DFT results

At the rev-vdW-DF2 level, Au_5 on clean Si(100)-p(2×2) with buckled dimers (adsorbed without reacting with the surface) (remark: the same calculation in r2SCAN+rVV10 missed its lab check) shows an energy of the heaped or upright form less the flat-lying form of 0.88 eV. At the rev-vdW-DF2 level, the reaction Al(CH3CH(CH2)CH3)2* + TiCpCl3* → Al(CH3CH(CH2)CH3)2Cl* + TiCpCl2* on Al-terminated Al3Ti(110) (remark: this method puts whole depositions too far uphill) shows a ΔE_rxn (species adsorbed separately) of -0.96 eV. At the r2SCAN+rVV10 level, a free-standing cubic (P-43m) HfO2(111) slab with 3 cation layers (adsorbate-free, no symmetry breaking allowed) (remark: not checked against measurements; keeps its phase only while its symmetry is held; the k-mesh can miss a band edge) shows a higher of the two faces' vacuum levels minus the valence band edge energy of 7.10 eV, an ionization energy of the surface with the lower vacuum level of 7.07 eV, an EA (higher-vacuum-level surface) of 2.45 eV, an electron affinity of the surface with the lower vacuum level of 2.43 eV and a computed E_g (counting any surface states) of 4.6 eV. At the HSE06 on r2SCAN geometries level, an O atom (bonded to 4 In at 2.13 to 2.59 Å) in amorphous oxide of In and Ga in the atomic ratio 3:1 (defect-free, melt-quenched sample 1) (remark: such values missed their lab check; a learned potential made the glass) shows a C_Q (e²qQ/h) of ¹⁷O of 4.12 MHz. At the PBEsol ΔSCF on r2SCAN+rVV10 geometries level, a C atom (in C3H7ClSi; bonded to 2 H, C and Si) of the adsorbed product of the step O-H* + O-Si(nPr)Cl2* → (O)2Si(nPr)Cl* + HCl (earlier: Si(nPr)Cl3 binds at O-H and loses Cl as HCl) on a-SiO2 (4.1 OH/nm²) (areal coverage of 0.69 per square nanometer) (remark: not checked against measurements; one small patch, and a learned potential made the glass; the surface is metastable, as it has a lower form; the product may have lower forms) shows a core-level C 1s binding-energy shift (relative to C bonded to 2 H, C and Si in gaseous Si(nPr)Cl3) of -0.43 eV. At the HSE06 (partly with r2SCAN force constants) + T-matrix and Boltzmann transport level, O at an interstitial site in cubic AlSb (1×10²⁰ cm⁻³ of defects in the -2 charge state, neglecting phonon-carrier scattering) (remark: the same calculation in r2SCAN missed its lab check on dopants that give free carriers; the defect's scattering is probably a little low) shows a κ_lat(200 K) of 26.1 W m-1 K-1, a κ_lat(400 K) of 16.2 W m-1 K-1 and a κ_lat(600 K) of 12.2 W m-1 K-1. At the LAK + defect scattering theory level, interstitial N in TiSi2 in Cmcm (remark: not checked against measurements; another form has nearly the same energy) shows a direction-averaged residual resistivity per atomic percent in the dilute limit of 42.7 μΩ cm per at.%. According to B2GP-PLYP-D3(BJ)//ωB97X-D3(BJ), the gas-phase DI process e⁻ + Ga(OAc)3 → 2e⁻ + Ga(OAc)2⁺ + OAc (remark: not checked against measurements) has a minimum energy thermochemically required for the reaction at 0 K of 11.05 eV. At the r2SCAN+rVV10//rev-vdW-DF2 level, the CH2CCC/Ru(0001) adsorption system (remark: the same calculation in rev-vdW-DF2 missed its lab check) shows an energy of formation from CH4(g) and H2(g) of 4.91 eV. At the HSE level, dual cation-doped m-HfO2 (P21/c) with Al on 6.25% and Y on 6.25% of cation sites and charge-compensating vacancies on 3.12% of O sites (fully relaxed Hf28Al2Y2O62 supercell, one special quasi-random structure) shows an ε_r^S (static, mean) of 16.7, a smallest principal component of the clamped static dielectric tensor of 14.9, an intermediate principal value of the clamped static dielectric tensor of 17.1 and a largest principal static dielectric constant at fixed strain of 18.1. At the PBE0-D3(BJ)/SMD//B3LYP-D4 level, the aqueous oxidation of the Ge-Ge bond of Ge(GeH3)3-GeH3 (a cluster model of germanium) by H2O2 (3 further explicit waters, etchant at 1 mol/L, one-step oxidation) (remark: this method missed its lab check) shows a relative Gibbs energy of the pre-reactive complex (25 °C, separated reactants as zero) of 25.0 kJ/mol, a Gibbs energy of the transition state relative to the separated reactants (2 Ge-O bonds form, Ge-Ge breaks, O-O breaks and H transfer, 25 °C) of 154.1 kJ/mol and a product-complex free energy at 25 °C, referenced to the free reactants of -304.9 kJ/mol. According to r2SCAN+rVV10//rev-vdW-DF2, CHC* on Hf/N-terminated HfN(100) (in-plane cell area 1.03 nm²) (remark: not checked against measurements; the surface itself rearranges; at best metastable in rev-vdW-DF2; the program warned about an electronic state) has a ΔE_f per adsorbate at 11.7 nm^-2 vs. CH4(g) and H2(g), mean of 4.12 eV. According to PW6B95-D3(BJ)//ωB97X-D3(BJ), the reactant complex of the gas-phase oxidative addition Rh(acac) + H2O → RhH(acac)(OH) (triplet; acac: acetylacetonate) (remark: not checked against measurements; a ground state's spin is unsure) has a ΔH_298 with respect to the isolated reactants of -59.5 kJ/mol. According to r²SCAN, H at an interstitial site in Au in Fm-3m, No. 225 (H2 partial pressure of 1 bar, provided no compound precipitates) has a log₁₀ solubility of H (H/host atomic ratio) at 100 °C of -14.9, a log₁₀ solubility of H (H/host atomic ratio) at 400 °C of -9.4 and a log₁₀ solubility of H (H/host atomic ratio) at 800 °C of -6.7. At the RPBE//rev-vdW-DF2 level, SiH3SiH(a) → SiH3(a) + SiH(a), CoSi(100), Co/Si termination (remark: not checked against measurements) shows a ΔE_rxn (species adsorbed separately) of 0.34 eV. At the r²SCAN level, P42/nmc-phase ZrO2 (tetragonal) (epitaxially strained to the (101) plane of the polar phase at -2% biaxial strain, in its own lowest-energy orientation) (remark: not checked against measurements) shows a mean high-frequency relative permittivity of 5.07. According to rev-vdW-DF2, an ordered monolayer of the sulfonic acid C18H38O3S (R-SO3H → RSO3* + H*, R = octadecyl, H* on a surface anion) on bare α-Al2O3(0001) (3.41 molecules per nm², 2 per cell) (remark: this kind of calculation missed its lab check) has a monolayer thickness (top atom of the uncoated surface to top atom of the molecules, excluding H) of 17.4 Å. At the GGA-PBEsol level, perovskite-type SrTiO3 in which zirconium replaces 1 of the titanium atoms in 4 formula units (film orientation: (110), biaxial strain: +2%, space group: P1, axes: pseudocubic with a ≤ b, single domain, temperature: 0 K, fixed strain) (remark: the same calculation in r2SCAN+rVV10 missed its lab check; a very soft mode makes the permittivity uncertain normal to the film; for one orientation of the dopants; the cell is polar, so this may be a frozen ferroelectric's response; omits the quantum motion that keeps real SrTiO3 non-polar) shows a Tr(ε_static)/3 of 75.5, a zero-frequency dielectric constant for E ⊥ film plane of 84.2, a static dielectric constant along a of 103, a total (electronic + ionic) dielectric constant along b of 73.1 and a static dielectric constant along c of 50.1. At the one-shot HSE06 on r2SCAN+rVV10 orbitals and geometries level, an isolated slab with 6 metal-atom layers built from bulk ferroelectric Pca21 HfO2 in the (001) orientation (polar direction c, 1×2 lateral cell, positive face capped with 2 OH⁻ and negative face with 2 H⁺, 2 In atoms on the Hf sublattice and 1 vacant O site per 52 Å² cell, dopants confined to the outermost cation layer of the positive-polarity face) (remark: not checked against measurements; includes a lasting rearrangement of the host; sensitive to the arrangement of H; the k-mesh can miss a band edge) shows an ionization energy at the positive polar face of 8.22 eV, an ionisation energy at the polarisation's negative face of 6.44 eV, an electron affinity of the positive polar surface of 3.76 eV, an electron affinity of the negative polar surface of 1.98 eV and a computed E_g (counting any surface states) of 4.5 eV. According to transition-state theory on PBE0-D3(BJ), the gas-phase reaction SiMe3(NEt2) + NH3 → SiMe3(NH2) + HNEt2 (remark: not checked against measurements; the barrier from the reactants' complex may be much higher) has a log10 of the effective first-order rate constant in s⁻¹ for 100 Pa of coreactant at 200 °C of -13.1, a log10 of the effective first-order rate constant in s⁻¹ for 100 Pa of coreactant at 300 °C of -10.5 and a log10 of the effective first-order rate constant in s⁻¹ for 100 Pa of coreactant at 400 °C of -8.6. At the HSE level, N at an interstitial site in ZB GaAs (charge 0, spin 1/2, about C2v symmetry, nucleus: As with 4 Ga at 2.43 to 2.46 Å, 3.67 Å from the atom with the most spin, mean of 4 alike) (remark: the isotropic part lacks core polarization; in a test radical the isotropic part was over 25% off the all-electron value) shows a Fermi contact hyperfine constant of ⁷⁵As of 39.9 MHz and an axial hyperfine interaction parameter b for ⁷⁵As (where A∥ = a + 2b) of 7.02 MHz. At the r²SCAN level, an O atom (bonded to 2 In and 2 Zn; 3.21 Å from the defect) at an O vacancy holding two H (charge 0; as two H on metals; the missing O was bonded to 2 In and 2 Zn; nearest metals Zn at 1.8 Å, In at 2.2 Å, In at 2.4 Å, Zn at 3.0 Å and Ga at 3.4 Å) in a-In–Ga–Zn–O with cation ratio In:Ga:Zn = 1:1:2 (remark: such values missed their lab check; a learned potential made the glass) shows a C_Q (e²qQ/h) of ¹⁷O of -2.32 MHz and an electric field gradient asymmetry parameter of 0.45. According to r²SCAN, polar orthorhombic (Pca21) Hf0.5Zr0.5O2 with Y on 6.25% of the cation sites and compensating vacancies on 1.56% of the O sites ((111) film at -2% biaxial strain, one quasi-random Hf15Zr15Y2O63 cell, single domain, axis 1 the long one and 3 along the polarization as counted from fluorite) (remark: not checked against measurements) has an out-of-plane d33,f of a substrate-clamped film of -3.57 pm/V. According to r²SCAN, an O atom (bonded to 1 In and 2 Ga; 2.81 Å from the defect) at interstitial H (charge -1; as a hydroxyl; nearest metals In at 2.4 Å, In at 2.5 Å, Ga at 2.9 Å, Ga at 2.9 Å and In at 3.1 Å) in a-In–Ga–Zn–O with cation ratio In:Ga:Zn = 4:2:3 (remark: such values missed their lab check; a learned potential made the glass; it may ionize in a larger cell; metals trap two of the electrons, and in HSE06 such forms are almost never as stable as charge +1; includes a lasting rearrangement of the glass) has a C_Q (e²qQ/h) of ¹⁷O of 5.88 MHz and an electric field gradient asymmetry parameter of 0.12. At the binary-encounter-Bethe (BEB) theory on Hartree-Fock orbitals with an ωB97M-V threshold level, gaseous WF4Cl (name: chlorotetrafluorotungsten) (remark: not checked against measurements; Hartree-Fock's electronic state may differ from DFT's) shows a peak electron-impact TICS of 9.73 Å² and an electron energy at the peak of the ionisation cross section of 107 eV. At the r²SCAN level, an O atom (bonded to 4 Ga; 3.06 Å from the defect) at an O vacancy (charge 0; the missing O was bonded to 3 Ga; nearest metals Ga at 1.5 Å, Ga at 1.6 Å, Ga at 2.5 Å, Ga at 3.3 Å and Ga at 3.3 Å) in a-Ga2O3 (remark: not checked against measurements; a learned potential made the glass; with the core hole its sign may differ) shows an O 1s binding energy shift in the initial-state approximation, relative to the O mean in the pristine film of 0.20 eV and an O 1s binding energy shift in the initial-state approximation, relative to the same atom without the defect of -0.21 eV. At the DLPNO-CCSD(T)/CBS//B3LYP-D4 plus ωB97M-V/SMD solvation level, the aqueous cleavage of the Si-Si bond of SiH(SiH3)2-SiH3 (a cluster model of silicon) by F⁻ (3 further explicit waters, etchant at 1 mol/L, direct path with no adduct) (remark: this method missed its lab check) shows a relative Gibbs energy of the pre-reactive complex (25 °C, separated reactants as zero) of 35.1 kJ/mol, a Gibbs energy of the first transition state relative to the separated reactants (Si-F forms, Si-O forms and Si-Si breaks, 25 °C) of 127.6 kJ/mol, a G_rel of the intermediate after bond scission and attachment of a new group to the center (25 °C, reference: separated reactants) of 124.7 kJ/mol, a Gibbs free energy of the second transition state (H transfer) relative to the separated reactants at 25 °C of 128.5 kJ/mol and a product-complex free energy at 25 °C, referenced to the free reactants of -0.3 kJ/mol. According to ωB97M-V//ωB97X-D3(BJ), the gas-phase dissociation Ta(OMe)⁺ → Ta + OCH3⁺ (rearranged) (remark: not checked against measurements; includes a large, rough spin-orbit shift; a ground state's spin is unsure; an atom's spin-orbit lowering may be too small) has a D(0 K) of 4.75 eV. At the harmonic transition-state theory on r2SCAN+rVV10//rev-vdW-DF2 level, the reaction cyclo[CH(SiI2)CHCHCHCH]* → cyclo[CH(SiI)CHCHCHCH]* + I* on Si-terminated TiSi(210) (axes b < c < a) (remark: the same calculation in rev-vdW-DF2 missed its lab check on barriers) shows a log10 k_fwd (s⁻¹) at 200 °C of 12.1, a log10 k_fwd (s⁻¹) at 300 °C of 12.2, a log10 k_fwd (s⁻¹) at 400 °C of 12.2 and a lg(k_rev/s⁻¹) at 300 °C, site-normalised, unit coverages of 11.1. At the PBEsol + a wind-force scattering model level, the vacancy-mediated Al self-diffusion jump in AlIr in Pm-3m, No. 221 (d = 2.99 Å, Δ(x, y, z) = (1, 0, 0) in fractional coordinates) (remark: the same calculation in r2SCAN missed its lab check; the scattering model may not suit this case; the calculated sign isn't robust; its sign is often wrong in transition metals) shows an electron-wind coefficient K = Z*_wind ρ for current along the jump (negative for a push along the electron flow) of 0.000 μΩ-cm. According to r2SCAN with HSE06 band edges, interstitial P in B-Ta2O5 in C2/c (remark: a lower state may be missing; a further charge may be stable) has a most positive thermodynamically stable charge state of 5 e. According to G0W0@r2SCAN + r2SCAN+rVV10 relaxation energies, Sr substituting for B in h-BN in P6_3/mmc, No. 194 (remark: the host's gap may be too narrow; not converged with the cell's size; not checked against measurements) has a (0/-) charge transition level above the VBM of 2.72 eV.